## methylated a-SiO2 representing SiOCH, with surface densities of 2.8 nm⁻² for Si-CH3 and 1.4 nm⁻² for OH, reaction hexyne → C6H10(CH3)* (in which the surface's Si-C bond parts, with what it took from the surface in brackets; hexyne = 3-hexyne), 1.45 nm² cell
r2SCAN+rVV10 results
remark: one patch of a glass that a learned potential made; the slab may have a lower form
Bader charge of the reacting Si atom at the transition state: 3.24 e